DFT results

We ran RPBE//rev-vdW-DF2 on SiH3SiH2 adsorbed on Si-terminated TaSi2(10-12) precovered with 7.9 Br per nm² (1.53 nm² cell) (remark: the same calculation in rev-vdW-DF2 missed its lab check on clean surfaces; the surface itself rearranges; an adsorbed state may be short-lived; the layer has a lower arrangement that the search missed; may include a further rebuilding of the surface) and found that its formation energy (reference species: SiH4(g), H2(g)) is 1.71 eV.